DFT results

* zinc-blende GaSb [F-43m], interstitial Ru: r2SCAN+rVV10 with HSE06 band edges (remark: a lower state may be missing) minimum stable charge state 0.00 e
* alpha-Si3N4, iridium on the silicon site, on the 6c site with 4 N neighbours at a mean 1.74 Å: r2SCAN with HSE06 band edges (remark: a further charge may be stable) minimum stable charge state -5 e
* diamond-cubic Ge [Fd-3m], Rh on Ge's site: r2SCAN with HSE06 band edges (remark: a further charge may be stable; this method missed its lab check) minimum stable charge state -1 e
* 3R-MoS2 [R3m], gallium on the molybdenum site: r2SCAN+rVV10 with HSE06 band edges (remark: a charge may not be stable; this method missed its lab check) minimum stable charge state -3 e
* zinc-blende InSb [F-43m], As on In's site: r2SCAN+rVV10 with HSE06 band edges (remark: this method missed its lab check) minimum stable charge state 0.00 e
* monoclinic ZrO2 [P21/c], argon interstitial defect: DD-RSH-CAM (remark: the carriers may be the host's own; a lower state may be missing; a charge may not be stable; a further charge may be stable; this method missed its lab check) minimum stable charge state -1 e
* ScAl7N8 [Cm], interstitial Ti, an ordered alloy: r2SCAN with HSE06 band edges (remark: a lower state may be missing; a charge may not be stable; a further charge may be stable) minimum stable charge state -3 e
* 2H-MoSe2 [P63/mmc], carbon on the molybdenum site: DD-RSH-CAM (remark: a charge may not be stable) minimum stable charge state -2 e
* 4H-SiC, lanthanum on the carbon site, on the 2b site with 4 Si neighbours at a mean 1.88 Å: HSE06 (remark: a further charge may be stable; not checked against measurements) minimum stable charge state -1 e
* rutile TiO2 [P42/mnm], Ga on Ti's site: r2SCAN with HSE06 band edges (remark: this method missed its lab check) minimum stable charge state -1 e
* 2H-MoTe2 [P63/mmc], antimony on the molybdenum site: r2SCAN+rVV10 with HSE06 band edges (remark: a charge may not be stable; this method missed its lab check) minimum stable charge state -2 e
* ordered Ge0.25Si0.75 [P-4m2], palladium on the germanium site, an ordered alloy: DD-RSH-CAM (remark: a charge may not be stable; this method missed its lab check) minimum stable charge state -1 e
* wurtzite InN [P63mc], interstitial P: HSE06 (remark: a lower state may be missing; this method missed its lab check) minimum stable charge state 0.00 e
* α-Ga2O3 [R-3c], gadolinium on the gallium site: DD-RSH-CAM minimum stable charge state 0.00 e
* AlSb [F-43m], cobalt on the aluminum site: HSE06 (remark: a charge may not be stable; this method missed its lab check) minimum stable charge state -2 e
* rutile SnO2 [P42/mnm], Al on Sn's site: DD-RSH-CAM (remark: a further charge may be stable; this method missed its lab check) minimum stable charge state -1 e
* hexagonal CdSe, zinc interstitial defect: HSE06 (remark: a further charge may be stable; a lower state may be missing; this method missed its lab check) minimum stable charge state 0.00 e
* zinc-blende AlP [F-43m], tin on the phosphorus site: HSE06 (remark: not checked against measurements) minimum stable charge state -1 e
* ordered In0.125Al0.875N [Cm], silicon interstitial defect, an ordered alloy: DD-RSH-CAM (remark: a lower state may be missing; this method missed its lab check) minimum stable charge state -2 e
* zinc-blende Ge0.5Si0.5, strontium on the germanium site: DD-RSH-CAM (remark: a further charge may be stable; a charge may not be stable) minimum stable charge state -2 e
* ferroelectric LiNbO3 [R3c], copper interstitial defect: DD-RSH-CAM (remark: a lower state may be missing; the guest may have taken a host atom's site; a further charge may be stable; this method missed its lab check) minimum stable charge state 0.00 e
* hafnon (HfSiO4), molybdenum on the silicon site: DD-RSH-CAM (remark: a further charge may be stable; the carriers may be the host's own; a charge may not be stable) minimum stable charge state -4 e
* zinc-blende CdS [F-43m], chromium on the cadmium site: HSE06 (remark: this method missed its lab check) minimum stable charge state 0.00 e
* monoclinic As2Se3 [P21/c], antimony on the selenium site, on the 4e site with 2 As neighbours at a mean 2.45 Å: HSE06 (remark: not checked against measurements) minimum stable charge state -1 e